First-principles data

[r²SCAN] AuCuTa2 (Pmm2): Au quadrupolar coupling constant C_Q (absolute value) = 124 MHz, highest nuclear quadrupole resonance frequency of gold = 62.9 MHz
[r²SCAN] CaAu2Sb (Pmmm): Au quadrupolar coupling constant C_Q (absolute value) = 475 MHz, highest nuclear quadrupole resonance frequency of gold = 243 MHz
[r²SCAN] Ti3MoAu (Cmcm): Au quadrupolar coupling constant C_Q (absolute value) = 19.4 MHz, highest nuclear quadrupole resonance frequency of gold = 9.94 MHz
[r²SCAN] AuCa2Ga4Pd3 (P-4m2): Au quadrupolar coupling constant C_Q (absolute value) = 151 MHz, highest nuclear quadrupole resonance frequency of gold = 75.4 MHz
[r²SCAN] orthorhombic perovskite CaIrO3: Ir quadrupolar coupling constant C_Q (absolute value) = 239 MHz, highest nuclear quadrupole resonance frequency of iridium = 126 MHz
[r²SCAN] InMgSr2 (Cmcm): Mg quadrupolar coupling constant C_Q (absolute value) = 7.94 MHz, highest nuclear quadrupole resonance frequency of magnesium = 2.21 MHz, electric field gradient V_zz at In = -3.74 ×10²¹ V/m², electric field gradient asymmetry η at the indium nucleus = 0.80, In quadrupolar coupling constant C_Q (absolute value) = 69.8 MHz, highest nuclear quadrupole resonance frequency of indium = 11.0 MHz
[r2SCAN+rVV10] IrLa6Sb2 (P-62m): Sb quadrupolar coupling constant C_Q (absolute value) = 19.0 MHz, highest nuclear quadrupole resonance frequency of antimony = 5.40 MHz
[r²SCAN] Ca8CuAu2 (Cm): Au quadrupolar coupling constant C_Q (absolute value) = 196 MHz, highest nuclear quadrupole resonance frequency of gold = 99.8 MHz
[r²SCAN] Ga3IrSc3Sn2 (P-62m): Ir quadrupolar coupling constant C_Q (absolute value) = 53.6 MHz, highest nuclear quadrupole resonance frequency of iridium = 26.8 MHz
[r²SCAN] BiHg2K3O6 (C2/m): Hg quadrupolar coupling constant C_Q (absolute value) = 515 MHz, highest nuclear quadrupole resonance frequency of mercury = 259 MHz
[r²SCAN] AuCuSSe3 (P21/m): Au quadrupolar coupling constant C_Q (absolute value) = 298 MHz, highest nuclear quadrupole resonance frequency of gold = 149 MHz
[r²SCAN] AlAuGaTi (Pmmm): Au quadrupolar coupling constant C_Q (absolute value) = 263 MHz, highest nuclear quadrupole resonance frequency of gold = 136 MHz